| compound | case | functional | smallest-magnitude principal value of the ¹⁴N hyperfine tensor [MHz] | nitrogen-14 hyperfine interaction tensor eigenvalue with the middle absolute value [MHz] | largest-magnitude principal value of the ¹⁴N hyperfine tensor [MHz] | part of the ¹⁴N hyperfine constant a_iso due to core-electron spin polarization [MHz] |
|---|---|---|---|---|---|---|
| AlN | C_{N}–C_{N} pair, charge +3, spin 1/2, about Cs symmetry, nucleus: N with 5 Al at 1.87 to 2.19 Å, 4.34 Å from the atom with the most spin | hybrid DFT (HSE06) | 2.54 | 2.60 | 5.09 | -0.72 |